Calculated properties

* Ti3Nb3SbTe13 (#160), temperature: 600, bands: hse06, carriers: holes, doping: 21: phonons at Γ and the response to a field (r²SCAN+rVV10) static relative permittivity supplied to AMSET 26.6, effective PO phonon energy ħω_PO 20 meV
* NiMnO3 (#161): r²SCAN+U largest atomic magnetic moment 2.62 μB, μ_0M_s 0.25 T, energetic preference for ferromagnetism over the lowest-lying alternative ordering -33 meV per magnetic atom [experimental value: NiMnO3 (R-3): ordered moment = 2.2 μB (for Mn, neutron diffraction); NiMnO3 (ilmenite, R-3): saturation magnetisation = 0.126 T (298 K)]
* Mn3TiO8 (#6): r²SCAN+U shear modulus 76 GPa, Young modulus 192 GPa
* LiIn4P3Te2 (#119), temperature: 300: r²SCAN+rVV10 lattice contribution to the c-axis thermal conductivity at 300 K from Boltzmann transport theory at the r2SCAN level 2.85 W/mK